Relaxed structures from a DFT study of these cases:
- interstitial H in TiSi2 (Cmcm)
- interstitial H next to a vacancy of Ti in TiSi2 (Cmcm)
- off-center H on Si's site in TiSi2 (Cmcm)

They can include metastable forms and reference structures, such as a clean host or a free molecule. Learned potentials proposed many of the starting structures, and made any amorphous part.

A periodic cell (HSi143Ti72), relaxed in r2SCAN:
216
Lattice="-10.5825 0 -10.6963 10.5825 0 -10.6963 10.5825 -13.5139 0" pbc="T T T"
Si 1.832 -3.404 -20.434
Ti 7.052 -12.119 -18.719
Ti 10.581 -12.122 -18.719
Si 5.29 -10.121 -18.719
Si 8.818 -10.134 -18.719
Si 3.529 -7.476 -18.719
Si 7.059 -7.532 -18.719
Ti 1.704 -5.406 -18.719
Ti 5.355 -5.409 -18.719
Si 0.029 -3.379 -18.719
H 3.886 -2.097 -18.719
Si -1.767 -0.789 -18.719
Si 1.765 -0.813 -18.719
Si 3.528 -5.842 -16.96
Si 1.832 -3.404 -17.003
Si 5.233 -3.416 -16.981
Si 8.819 -12.729 -16.934
Si 12.348 -12.737 -16.94
Si 3.528 -10.128 -16.937
Si 7.055 -10.138 -16.936
Si 10.583 -10.144 -16.937
Ti 8.822 -8.155 -16.936
Ti 5.29 -8.144 -16.935
Si 7.066 -5.97 -16.926
Ti -0.004 -1.394 -16.94
Ti 3.539 -1.376 -16.934
Ti 3.527 -12.121 -15.151
Ti 7.054 -12.12 -15.153
Ti 10.584 -12.121 -15.154
Ti 14.111 -12.122 -15.157
Si 1.766 -10.124 -15.157
Si 5.29 -10.125 -15.157
Si 8.819 -10.134 -15.153
Si 12.347 -10.132 -15.152
Si -0.002 -7.548 -15.153
Si 3.528 -7.498 -15.179
Si 7.058 -7.55 -15.152
Si 10.585 -7.546 -15.152
Ti -1.765 -5.363 -15.151
Ti 8.821 -5.363 -15.151
Si -3.524 -3.375 -15.152
Si 0.036 -3.376 -15.19
Si 3.525 -3.378 -15.171
Si 7.024 -3.377 -15.184
Si -5.292 -0.788 -15.151
Si -1.763 -0.793 -15.154
Si 1.763 -0.796 -15.155
Si 5.29 -0.793 -15.153
Ti 1.761 -5.37 -15.14
Ti 5.295 -5.372 -15.137
Si 5.291 -12.727 -13.368
Si 8.819 -12.729 -13.371
Si 12.347 -12.728 -13.374
Si 15.873 -12.727 -13.373
Si 3.528 -10.139 -13.371
Si 7.054 -10.141 -13.371
Si 10.585 -10.141 -13.37
Si 14.111 -10.139 -13.369
Ti 8.82 -8.153 -13.37
Ti 1.768 -8.149 -13.375
Ti 5.288 -8.148 -13.375
Ti 12.35 -8.149 -13.366
Si -0.001 -5.97 -13.37
Si 3.527 -5.967 -13.364
Si 7.058 -5.97 -13.369
Si 10.581 -5.97 -13.371
Si -1.762 -3.383 -13.373
Si 1.762 -3.387 -13.372
Si 5.291 -3.387 -13.371
Si 8.82 -3.383 -13.368
Ti -3.528 -1.395 -13.371
Ti 0 -1.395 -13.371
Ti 3.527 -1.399 -13.372
Ti 7.055 -1.395 -13.37
Ti 0.002 -12.121 -11.587
Ti 3.529 -12.122 -11.584
Ti 7.055 -12.121 -11.587
Ti 10.585 -12.12 -11.588
Ti 14.11 -12.121 -11.59
Ti 17.636 -12.12 -11.588
Si 1.765 -10.132 -11.589
Si 5.292 -10.132 -11.589
Si 8.82 -10.133 -11.588
Si 12.349 -10.124 -11.583
Si 15.872 -10.125 -11.583
Si -3.524 -7.55 -11.589
Si 0.002 -7.546 -11.588
Si 3.527 -7.549 -11.588
Si 7.054 -7.546 -11.588
Si 10.581 -7.548 -11.588
Si 14.11 -7.498 -11.562
Ti -5.287 -5.372 -11.603
Ti -1.761 -5.363 -11.59
Ti 1.761 -5.364 -11.586
Ti 5.293 -5.365 -11.585
Ti 8.817 -5.363 -11.589
Ti 12.343 -5.37 -11.6
Si -7.057 -3.378 -11.57
Si -3.558 -3.377 -11.557
Si -0.005 -3.374 -11.589
Si 3.527 -3.376 -11.588
Si 7.058 -3.375 -11.589
Si 10.619 -3.376 -11.551
Si -8.819 -0.796 -11.586
Si -5.292 -0.793 -11.588
Si -1.766 -0.792 -11.587
Si 1.764 -0.787 -11.589
Si 5.29 -0.788 -11.589
Si 8.82 -0.793 -11.587
Si 1.766 -12.737 -9.801
Si 5.292 -12.735 -9.798
Si 8.82 -12.728 -9.807
Si 12.347 -12.723 -9.806
Si 15.872 -12.723 -9.806
Si 19.401 -12.729 -9.806
Si 0.001 -10.144 -9.804
Si 3.528 -10.144 -9.804
Si 7.055 -10.141 -9.805
Si 10.583 -10.137 -9.805
Si 14.11 -10.128 -9.803
Si 17.638 -10.138 -9.805
Ti -1.76 -8.155 -9.805
Ti 1.765 -8.154 -9.805
Ti 5.29 -8.153 -9.806
Ti 8.816 -8.153 -9.805
Ti 12.348 -8.143 -9.805
Ti 15.873 -8.144 -9.806
Si -3.517 -5.97 -9.815
Si -0.001 -5.97 -9.805
Si 3.527 -5.971 -9.805
Si 7.056 -5.97 -9.805
Si 10.573 -5.968 -9.813
Si 14.111 -5.842 -9.781
Si -5.349 -3.416 -9.759
Si -1.771 -3.381 -9.803
Si 1.763 -3.382 -9.805
Si 5.291 -3.383 -9.806
Si 8.822 -3.381 -9.803
Ti -7.044 -1.376 -9.807
Ti -3.531 -1.394 -9.8
Ti 0.001 -1.393 -9.806
Ti 3.527 -1.394 -9.806
Ti 7.052 -1.393 -9.807
Ti 10.578 -1.394 -9.801
Ti 3.531 -12.123 -8.022
Ti 7.064 -12.113 -8.022
Ti 10.585 -12.119 -8.022
Ti 14.11 -12.116 -8.022
Si 1.762 -10.136 -8.022
Si 5.294 -10.133 -8.022
Si 8.82 -10.132 -8.022
Si 12.348 -10.121 -8.022
Si 0.001 -7.544 -8.022
Si 3.527 -7.546 -8.022
Si 7.054 -7.545 -8.022
Si 10.579 -7.532 -8.022
Ti -1.765 -5.361 -8.022
Ti 1.762 -5.363 -8.022
Ti 5.291 -5.364 -8.022
Ti 8.818 -5.362 -8.022
Si -3.569 -3.379 -8.022
Si -0.003 -3.372 -8.022
Si 3.527 -3.373 -8.022
Si 7.055 -3.372 -8.022
Si -5.286 -0.802 -8.022
Si -1.764 -0.787 -8.022
Si 1.764 -0.785 -8.022
Si 5.289 -0.785 -8.022
Si 5.292 -12.735 -6.246
Si 8.82 -12.728 -6.237
Si 12.347 -12.723 -6.239
Si 15.872 -12.723 -6.239
Si 3.528 -10.144 -6.24
Si 7.055 -10.141 -6.24
Si 10.583 -10.137 -6.24
Ti 1.765 -8.154 -6.24
Ti 5.29 -8.153 -6.239
Ti 8.816 -8.153 -6.24
Ti 12.348 -8.143 -6.24
Si -0.001 -5.97 -6.24
Si 3.527 -5.971 -6.239
Si 7.056 -5.97 -6.24
Si 10.573 -5.968 -6.231
Si -1.771 -3.381 -6.242
Si 1.763 -3.382 -6.239
Si 5.291 -3.383 -6.239
Si 8.822 -3.381 -6.241
Ti -3.531 -1.394 -6.244
Ti 0.001 -1.393 -6.239
Ti 3.527 -1.394 -6.238
Ti 7.052 -1.393 -6.238
Ti 7.055 -12.121 -4.458
Ti 10.585 -12.12 -4.456
Si 5.292 -10.132 -4.456
Si 8.82 -10.133 -4.456
Si 3.527 -7.549 -4.456
Si 7.054 -7.546 -4.456
Ti 1.761 -5.364 -4.459
Ti 5.293 -5.365 -4.459
Si -0.005 -3.374 -4.456
Si 3.527 -3.376 -4.456
Si -1.766 -0.792 -4.457
Si 1.764 -0.787 -4.455
Si 8.819 -12.729 -2.674
Si 12.347 -12.728 -2.671
Si 7.054 -10.141 -2.673
Si 10.585 -10.141 -2.674
Ti 8.82 -8.153 -2.674
Ti 5.288 -8.148 -2.669
Si 3.527 -5.967 -2.68
Si 7.058 -5.97 -2.675
Si 1.762 -3.387 -2.672
Si 5.291 -3.387 -2.673
Ti 0 -1.395 -2.674
Ti 3.527 -1.399 -2.672
Si 8.819 -10.134 -0.892

A periodic cell (HSi143Ti72), relaxed in r2SCAN:
216
Lattice="-10.5825 0 -10.6963 10.5825 0 -10.6963 10.5825 -13.5139 0" pbc="T T T"
Si 1.802 -3.38 -20.464
H 2.698 -3.864 -19.117
Ti 7.051 -12.121 -18.719
Ti 10.579 -12.122 -18.72
Si 5.292 -10.124 -18.718
Si 8.818 -10.135 -18.719
Si 3.535 -7.512 -18.711
Si 7.059 -7.53 -18.719
Ti 1.735 -5.365 -18.735
Ti 5.347 -5.406 -18.723
Si 1.83 -0.906 -18.718
Si -1.765 -0.785 -18.719
Si 12.351 -12.772 -16.959
Si 3.535 -5.875 -16.958
Si 1.81 -3.38 -16.975
Si 5.213 -3.388 -17.02
Si 8.818 -12.726 -16.934
Si 3.529 -10.13 -16.937
Si 7.056 -10.139 -16.936
Si 10.585 -10.145 -16.939
Ti 8.821 -8.153 -16.937
Ti 5.292 -8.146 -16.932
Si 7.063 -5.964 -16.93
Ti -0.011 -1.389 -16.938
Ti 3.525 -1.359 -16.878
Ti 3.528 -12.118 -15.153
Ti 7.054 -12.118 -15.153
Ti 10.584 -12.12 -15.156
Ti 14.11 -12.12 -15.152
Si 1.766 -10.124 -15.156
Si 5.291 -10.125 -15.156
Si 8.82 -10.132 -15.153
Si 12.347 -10.134 -15.156
Si 0 -7.545 -15.154
Si 3.527 -7.504 -15.173
Si 7.059 -7.545 -15.153
Si 10.584 -7.545 -15.152
Ti -1.764 -5.363 -15.153
Ti 8.821 -5.363 -15.152
Si 0.026 -3.372 -15.182
Si 3.53 -3.376 -15.174
Si 7.014 -3.374 -15.198
Si -1.763 -0.789 -15.155
Ti 1.763 -5.365 -15.147
Ti 5.294 -5.369 -15.144
Si -3.53 -3.375 -15.146
Si -5.292 -0.786 -15.15
Si 1.754 -0.788 -15.143
Si 5.298 -0.79 -15.146
Si 5.293 -12.718 -13.37
Si 8.819 -12.726 -13.37
Si 12.346 -12.72 -13.371
Si 15.875 -12.722 -13.372
Si 3.528 -10.14 -13.369
Si 7.055 -10.14 -13.369
Si 10.584 -10.141 -13.372
Si 14.11 -10.143 -13.373
Ti 8.82 -8.152 -13.37
Ti 1.766 -8.147 -13.375
Ti 5.289 -8.148 -13.376
Ti 12.347 -8.15 -13.368
Si 0 -5.967 -13.371
Si 3.527 -5.965 -13.366
Si 7.056 -5.969 -13.37
Si 10.582 -5.968 -13.369
Si -1.767 -3.382 -13.366
Si 1.764 -3.386 -13.372
Si 5.292 -3.387 -13.374
Si 8.81 -3.382 -13.38
Ti -3.526 -1.394 -13.372
Ti -0.003 -1.395 -13.367
Ti 3.527 -1.398 -13.372
Ti 7.056 -1.395 -13.37
Ti 0.002 -12.122 -11.584
Ti 3.528 -12.118 -11.59
Ti 7.054 -12.119 -11.583
Ti 10.584 -12.118 -11.588
Ti 14.111 -12.12 -11.588
Ti 17.637 -12.12 -11.589
Si -1.763 -10.133 -11.588
Si 1.765 -10.132 -11.586
Si 5.291 -10.132 -11.586
Si 8.819 -10.132 -11.588
Si 12.347 -10.127 -11.586
Si 15.873 -10.128 -11.586
Si -3.524 -7.547 -11.588
Si 0.002 -7.545 -11.589
Si 3.527 -7.549 -11.589
Si 7.053 -7.547 -11.59
Si 10.583 -7.545 -11.587
Si 14.109 -7.529 -11.579
Ti -5.288 -5.369 -11.595
Ti -1.761 -5.363 -11.59
Ti 1.763 -5.364 -11.584
Ti 5.292 -5.365 -11.586
Ti 8.817 -5.365 -11.589
Ti 12.344 -5.363 -11.583
Si -7.054 -3.376 -11.552
Si -0.001 -3.375 -11.59
Si 3.527 -3.376 -11.589
Si 7.054 -3.376 -11.593
Si 10.587 -3.375 -11.579
Si -8.828 -0.782 -11.598
Si -5.28 -0.785 -11.597
Si -1.764 -0.789 -11.586
Si 1.765 -0.787 -11.59
Si 5.291 -0.787 -11.59
Si 8.82 -0.789 -11.586
Si -3.561 -3.373 -11.549
Ti -7.051 -1.342 -9.87
Si 1.769 -12.769 -9.781
Si 5.289 -12.772 -9.779
Si 8.82 -12.725 -9.806
Si 12.348 -12.725 -9.805
Si 15.873 -12.726 -9.805
Si 19.401 -12.725 -9.806
Si 0.003 -10.145 -9.802
Si 3.528 -10.147 -9.803
Si 7.053 -10.144 -9.802
Si 10.583 -10.138 -9.805
Si 14.111 -10.133 -9.804
Si 17.639 -10.139 -9.805
Ti -1.761 -8.154 -9.804
Ti 1.764 -8.152 -9.805
Ti 5.29 -8.151 -9.805
Ti 8.817 -8.151 -9.807
Ti 12.347 -8.148 -9.8
Ti 15.875 -8.148 -9.809
Si -3.516 -5.965 -9.813
Si 0 -5.971 -9.804
Si 3.527 -5.974 -9.804
Si 7.052 -5.973 -9.805
Si 10.575 -5.966 -9.807
Si 14.122 -5.934 -9.797
Si -1.764 -3.38 -9.804
Si 1.765 -3.383 -9.806
Si 5.291 -3.385 -9.806
Si 8.817 -3.385 -9.805
Ti -3.52 -1.391 -9.8
Ti 0.004 -1.392 -9.806
Ti 3.529 -1.394 -9.806
Ti 7.053 -1.395 -9.807
Ti 10.584 -1.402 -9.797
Si -5.347 -3.378 -9.734
Ti 3.528 -12.119 -8.022
Ti 7.061 -12.117 -8.022
Ti 10.587 -12.118 -8.022
Ti 14.111 -12.117 -8.022
Si 1.762 -10.139 -8.022
Si 5.293 -10.138 -8.022
Si 8.82 -10.133 -8.023
Si 12.349 -10.125 -8.022
Si 3.527 -7.551 -8.022
Si 0.002 -7.547 -8.022
Si 7.051 -7.549 -8.021
Si 10.574 -7.545 -8.027
Ti -1.761 -5.362 -8.022
Ti 1.763 -5.363 -8.022
Ti 5.289 -5.365 -8.022
Ti 8.809 -5.367 -8.021
Si -3.546 -3.381 -8.021
Si 0.001 -3.371 -8.022
Si 3.528 -3.374 -8.022
Si 7.052 -3.375 -8.021
Si 10.566 -3.378 -8.017
Si -5.353 -0.923 -8.024
Si -1.762 -0.785 -8.022
Si 1.766 -0.786 -8.022
Si 5.291 -0.787 -8.022
Si 5.287 -12.776 -6.267
Si 8.82 -12.726 -6.239
Si 12.348 -12.725 -6.239
Si 15.873 -12.725 -6.239
Si 3.527 -10.148 -6.242
Si 7.053 -10.144 -6.242
Si 10.582 -10.135 -6.242
Ti 1.764 -8.152 -6.238
Ti 5.29 -8.151 -6.238
Ti 8.814 -8.15 -6.238
Ti 12.348 -8.138 -6.244
Si 0 -5.97 -6.239
Si 3.526 -5.973 -6.239
Si 7.052 -5.972 -6.239
Si 10.577 -5.965 -6.237
Si -1.765 -3.38 -6.24
Si 1.764 -3.383 -6.238
Si 5.29 -3.385 -6.237
Si 8.816 -3.382 -6.234
Ti -3.523 -1.393 -6.246
Ti 0.003 -1.392 -6.238
Ti 3.528 -1.394 -6.237
Ti 7.052 -1.394 -6.237
Ti 7.053 -12.121 -4.462
Ti 10.585 -12.116 -4.458
Si 5.291 -10.134 -4.46
Si 8.819 -10.131 -4.457
Si 3.527 -7.547 -4.455
Si 7.053 -7.547 -4.456
Ti 1.763 -5.363 -4.456
Ti 5.291 -5.365 -4.456
Si -0.001 -3.374 -4.455
Si 3.527 -3.376 -4.452
Si -1.766 -0.789 -4.459
Si 1.765 -0.787 -4.454
Si 8.819 -12.727 -2.675
Si 12.347 -12.718 -2.675
Si 7.055 -10.141 -2.676
Si 10.585 -10.14 -2.673
Ti 5.29 -8.151 -2.672
Ti 8.82 -8.152 -2.674
Si 3.526 -5.967 -2.674
Si 7.056 -5.969 -2.674
Si 1.766 -3.385 -2.665
Si 5.291 -3.386 -2.669
Ti -0.004 -1.394 -2.678
Ti 3.527 -1.398 -2.669
